Simulation summary

Crystal  System  Theory  Remark  Energy of reactive adsorption from the gas phase, negative for exothermic adsorption [eV]
XeF₂ adsorbed on H-terminated Si(100)-(2×1) with one H per dimer atom  coverage 0.85 per nm², reacted: split into Xe (unbound) and 2 × F (on Si), 2 Xe-F bonds opened  RPBE-D3//r2SCAN+rVV10  not checked against measurements; other products may be lower  -6.08
atomic N adsorbed on α-cristobalite SiO2(101) with 4.9 single silanols per nm²  coverage 0.61 per nm², reacted: NH (with H from the surface, on O)  ωB97M-V//r2SCAN+rVV10  the same calculation in r2SCAN+rVV10 missed its lab check; other products may be lower  -1.62
B₂H₆ on hydroxylated monoclinic HfO₂(1̄11) with 2.3 terminal and 2.3 bridging OH per nm²  coverage 0.76 per nm², reacted: 1 of its B on 1 O, 2 of its H on 1 Hf, rearranged, and in the adsorbate 1 B-H bond opened  r2SCAN+rVV10  not checked against measurements; other products may be lower  -1.28
TiCl₄/(2×2)-O/Ru(0001) with a quarter monolayer of hcp-site O  coverage 0.99 per nm², reacted: split into TiCl3 (on O and Ru) and Cl (on Ru), 1 Ti-Cl bond opened  rev-vdW-DF2  not checked against measurements; other products may be lower  -3.04
HCl precursor or reactant on an unpassivated cubic TaN (100) surface, distorted  coverage 0.65 per nm², reacted: split into Cl (on Ta) and H (on Ta), 1 Cl-H bond opened  rev-vdW-DF2  the same calculation in r2SCAN+rVV10 missed its lab check; the thin slab distorts; the surface is metastable, as it has a lower form  -2.52
HCl/GaN(101̄0)-(OH,H) with one OH on every top Ga and one H on every top N  coverage 1.01 per nm², reacted: split into Cl (unbound) and H (on O), 1 Cl-H bond opened  r2SCAN+rVV10  not checked against measurements  -0.97
AlMe3 adsorbed on fluorinated bixbyite In2O3(111), with 10.1 F per nm²  coverage 0.56 per nm², reacted: split into AlCH3 (on F) and C2H6 (unbound), 2 Al-C bonds opened and 1 C-C bond formed  r2SCAN+rVV10  not checked against measurements; electrons probably enter the slab's conduction band, so it's sensitive to the cell and method; one of several forms of this termination; counts from the monomer, though the vapour can be largely dimers; other products may be lower  -4.88
atomic F adsorbed on diamond(111), with one H on each top C atom  coverage 1.14 per nm², reacted: HF (with H from the surface, unbound)  rev-vdW-DF2//r2SCAN+rVV10  not checked against measurements; other products may be lower  -2.25
dicobalt hexacarbonyl tert-butylacetylene adsorbed on bare AlN(10-10)  coverage 0.59 per nm², reacted: 2 of its C on 1 N, 4 of its O on 1 Al, 1 of its Co on 1 Al, rearranged, and in the adsorbate 1 C-C and 1 Co-C bonds formed  RPBE-D3//r2SCAN+rVV10  not checked against measurements; other products may be lower  -5.08
WCl₆ on clean monoclinic ZrO₂(1̄11)  coverage 0.75 per nm², reacted: split into WCl5 (on O and Zr) and Cl (on Zr), 1 W-Cl bond opened  rev-vdW-DF2//r2SCAN+rVV10  not checked against measurements; other products may be lower  -2.96
BCl₃ on bare, buckled-dimer Si₀.₅Ge₀.₅(100) with p(2×2) periodicity  coverage 0.82 per nm², reacted: split into BCl2 (on Ge) and Cl (on Si), 1 B-Cl bond opened  ωB97M-V//r2SCAN+rVV10  the same calculation in r2SCAN+rVV10 missed its lab check; one random arrangement of the alloy; other products may be lower  -2.13
AlMe3 adsorbed on Ge(100)-(2×1), with one OH and one H on each dimer, and every OH on the same side of the row  coverage 0.78 per nm², reacted: split into AlC2H7O (with OH from the surface, on O) and CH3 (on Ge), 1 Al-C bond opened  RPBE-D3//r2SCAN+rVV10  not checked against measurements; counts from the monomer, though the vapour can be largely dimers; other products may be lower  -2.29